Computed values

formula & space group & method & remark & result \\
\hline
SnZnNd & #194 & DFT (r2SCAN) & 4f levels left out & computed E$_{gap}$ 0.00 eV \\
NbTi$_{2}$Si & #63 & DFT (r2SCAN) & - & per-atom electron population of the occupied Ti(3d) states 2.9; barycentre of the filled part of the Ti 3d band referenced to the Fermi energy -1.39 eV; per-atom electron population of the occupied Nb(4d) states 4.4; barycentre of the filled part of the Nb 4d band referenced to the Fermi energy -1.68 eV; per-atom electron population of the occupied Si(3p) states 3.1; barycentre of the filled part of the Si 3p band referenced to the Fermi energy -2.99 eV \\
tetragonal BiLaOS$_{2}$ & - & r²SCAN+rVV10 & - & ∂E$_{g}$/∂p -24.9 meV/GPa; computed band gap volume deformation potential 1.60 eV; computed dE_g^dir/d ln V 1.58 eV; bulk modulus B 64.1 GPa \\
ZnPd$_{2}$Mn & #139 & DFT (r2SCAN) & - & distance between the nearest manganese and palladium atoms 2.67 Å; distance between the nearest palladium and zinc atoms 2.67 Å \\
CsSbO$_{2}$ & #15 & DFT (r2SCAN) & - & compression modulus 24 GPa \\
Aurivillius-phase Nb$_{2}$Bi$_{2}$SrO$_{9}$ & #36 & r²SCAN shifted to the HSE06 gap & - & direct absorption onset at α = 1 μm⁻¹ 4.29 eV; computed absorption onset energy minus bandgap 0.65 eV; direct absorption onset at α = 10 μm⁻¹ 4.67 eV; direct-transition absorption coefficient α(589 nm) 0.00 per μm; ideal solar conversion efficiency of a 0.5 micron thick PV cell without phonon-assisted absorption 0.0 % \\
Fe$_{2}$La$_{2}$Ge$_{2}$C & #12 & DFT (r2SCAN) & - & elastic tensor component C$_{11}$ 182 GPa; elastic tensor component C$_{12}$ 35.5 GPa; elastic tensor component C$_{13}$ 32.1 GPa; elastic tensor component C$_{22}$ 187 GPa; elastic tensor component C$_{23}$ 67.2 GPa; elastic tensor component C$_{33}$ 128 GPa \\
CsCdP & P4/nmm & hybrid DFT (HSE06) & - & computed smallest direct gap 1.13 eV; computed band gap with SOC 1.04 eV \\